{"compound": "Mo2GeSi3", "space_group": "Amm2", "system": "+1.6% uniaxial strain along [100], other dimensions held", "method": "DFT-r2SCAN", "theoretical E_g [eV]": 0.0}
{"compound": "hexagonal CaLiP", "space_group": "P-62m", "system": "biaxial ε_∥ = +2%, (0001) plane", "method": "AM05", "theoretical E_g [eV]": 1.3}